Simulation summary

| compound | symmetry | case | method | remark | isotropic component of the aluminum-27 hyperfine interaction [MHz] | ²⁷Al anisotropic hyperfine constant b (A∥ = a + 2b) [MHz] |
|---|---|---|---|---|---|---|
| alpha-Al2O3 | R-3c | vanadium-on-aluminum substitution, charge 0, spin 1, about C3 symmetry, nucleus: Al with 6 O at 1.84 to 1.98 Å, 3.24 Å from the atom with the most spin, mean of 3 alike | DFT-HSE06 | the isotropic part lacks core polarization | 5.02 | 0.75 |